With SCAN+rVV10, we obtain for a neutral carbon-on-arsenic antisite in Hf$_4$InC$_2$As in P$\bar{6}$m2 (supercell of 32 atoms) a N(E) within ~0.4 eV of E$_F$ of 0.390 states/eV per atom. With DFT-r2SCAN, we obtain for a neutral Pd-on-Zr antisite in Sc2ZrPd in P4/mmm (32-atom cell) a N(E) within ~0.4 eV of E$_F$ of 0.972 states/eV per atom. With DFT-r2SCAN, we obtain for Ti4Mo2NiRh in P4/mmm a N(E) within ~0.4 eV of E$_F$ of 0.609 states/eV per atom and a formation energy referenced to the Fm$\bar{3}$m phases of Ti$_2$MoNi and Ti$_2$MoRh of -5.382 meV per atom. Calculations on LaIr in P6$_3$/mmc with DFT-HSE06 yield a N(E) within ~0.4 eV of E$_F$ of 0.329 states/eV per atom. Calculations on a neutral hydrogen interstitial defect in TiHf$_5$C$_5$N in P2/m (supercell of 24 atoms) with DFT-PBEsol yield a N(E) within ~0.4 eV of E$_F$ of 0.181 states/eV per atom. With r2SCAN+rVV10, we obtain for substitutional platinum on the cobalt site (next to 6 Co, 3 Cu and 5 Ti) in Ti$_3$Co$_4$Cu in R$\bar{3}$m (1 out of 16) a N(E) within ~0.4 eV of E$_F$ of 0.597 states/eV per atom, a spin polarization near E$_F$ of 11.79 %, a total spin magnetic moment of the cell of 6.772 Bohr magnetons and a largest atomic spin magnetic moment of 1.171 Bohr magnetons. Calculations on Ti$_4$V$_2$C$_3$N$_3$ in P4mm with TM yield a N(E) within ~0.4 eV of E$_F$ of 0.419 states/eV per atom. With DFT-PBEsol, we obtain for La2YPt2 in P4/mbm a N(E) within ~0.4 eV of E$_F$ of 0.932 states/eV per atom.